DFT results

| compound | space group | functional | remark | result |
|---|---|---|---|---|
| cubic GaOsNbSr | F4̄3m | PET-MAD-S 1.6+D3(BJ) (machine-learned potential) | - | V/N 18 Å³/atom |
| AlAgSeS | P3m1 | rMS-RPBEl | - | formation energy per atom -0.5 eV per atom |
| rhombohedral LuBiO₃ | R3c | GGA-PBEsol | without LO-TO splitting | highest-frequency Γ mode without LO–TO splitting 610 1/cm |
| tetragonal GaMo₄Ge | P4/mmm | GGA-PBEsol | - | DOS near E_F (about ±0.2 eV) 0.707 states/eV per atom; Hill-averaged shear modulus G_H 86.62 GPa; modulus of elasticity (Hill average) 230.1 GPa; elastic stiffness constant C11 353.1 GPa; elastic stiffness constant C12 150.1 GPa; elastic stiffness constant C13 166.9 GPa |